{"formula": "clean Mo(110) surface", "case": "Pt atom (in C8H13Pt; bonded to 3 C, and to 3 Mo of the surface) of the adsorbed product of the step Pt(MeCp)Me3 → Pt(MeCp)Me2* + Me*, adsorbate coverage of 0.89 per nm²", "xc": "RPBE ΔSCF on r2SCAN+rVV10 geometries", "remark": "not checked against measurements; the product may have lower forms; less sure for a transition metal in a compound", "core-level Pt 4f7/2 binding-energy shift (relative to Pt bonded to 8 C in gaseous Pt(MeCp)Me3, after adding the adsorbate-free surface's work function) [eV]": -2.19}
{"formula": "amorphous InGaZnO4", "case": "Zn atom (bonded to 4 O; 3.31 Å from the defect) at an O vacancy (charge +2; the missing O was bonded to 2 In and 2 Ga; nearest metals Ga at 2.2 Å, In at 2.3 Å, Ga at 2.3 Å, In at 2.7 Å and Zn at 3.0 Å)", "xc": "r2SCAN", "remark": "such values missed their lab check; a learned potential made the glass; includes a lasting rearrangement of the glass", "⁶⁷Zn NQCC (C_Q) [MHz]": -14.7, "EFG asymmetry parameter η": 0.31}
{"formula": "monoclinic HfO2", "case": "Co substituting for Hf (Co_Hf), charge -1, spin 2, about C1 symmetry, nucleus: Co with 5 O at 1.92 to 2.26 Å, part of the defect and with the most spin", "xc": "DD-PBE0 on HSE06 geometries", "remark": "not checked against measurements; the sign means little, as η is near 1", "⁵⁹Co nuclear quadrupole coupling constant [MHz]": 181}
{"formula": "a-SiO2 with a surface OH coverage of 4.1 per nm²", "case": "reaction O-H* + Hf(NMe2)4 → O-Hf(NMe2)3* + HNMe2 (Hf(NMe2)4 = tetrakis(dimethylamido)hafnium) at a full inhibitor layer of benzotriazole (bound by benzotriazole + OH* → C6H4N3* + H2O; 2.1 per nm²), less one molecule per cell,, in-plane cell area 1.45 nm², pressure of the gas 10 Pa", "xc": "transition-state theory on optB88-vdW//r2SCAN+rVV10", "remark": "not checked against measurements; one patch of a glass that a learned potential made; the reference layer relaxed to a lower form; the slab has a lower form; with estimated vibrations", "log10 of the forward rate constant from the adsorbed state (s⁻¹) at 250 °C": 9.2}
{"formula": "conversion of surface-bound Me-amd and H2O into surface-bound HMe-amd and OH on ruthenium (0001)", "case": "HMe-amd: N,N'-dimethylacetamidine, Me-amd: N,N'-dimethylacetamidinate", "xc": "harmonic transition-state theory on optB88-vdW//rev-vdW-DF2", "remark": "the same calculation in rev-vdW-DF2 missed its lab check on barriers", "base-10 logarithm of the per-site forward rate constant in s⁻¹ at 200 °C and unit coverages": 9.2, "base-10 logarithm of the per-site forward rate constant in s⁻¹ at 300 °C and unit coverages": 9.4, "base-10 logarithm of the per-site forward rate constant in s⁻¹ at 400 °C and unit coverages": 9.5, "log10 of the reverse rate constant in s⁻¹ at 300 °C, per site at unit coverages": 10.8}
{"formula": "Si", "case": "N on a lattice site (N_Si), defects of charge +1 at 1 × 10²⁰ cm⁻³, no scattering by free electrons or holes", "xc": "HSE06 (partly with r2SCAN force constants) + T-matrix and Boltzmann transport", "remark": "the same calculation in r2SCAN missed its lab check on dopants that give free carriers", "mean phonon-defect scattering rate τ⁻¹ at 1 THz from the force-constant perturbation V_K alone [ns⁻¹]": 0.0094, "mean phonon-defect scattering rate τ⁻¹ at 1.5 THz from the force-constant perturbation V_K alone [ns⁻¹]": 0.057, "mean phonon-defect scattering rate τ⁻¹ at 2 THz from the force-constant perturbation V_K alone [ns⁻¹]": 0.23, "mean phonon-defect scattering rate τ⁻¹ at 3 THz from the force-constant perturbation V_K alone [ns⁻¹]": 2.8, "mean phonon-defect scattering rate τ⁻¹ at 4 THz from the force-constant perturbation V_K alone [ns⁻¹]": 28, "mean phonon-defect scattering rate τ⁻¹ at 6 THz from the force-constant perturbation V_K alone [ns⁻¹]": 74}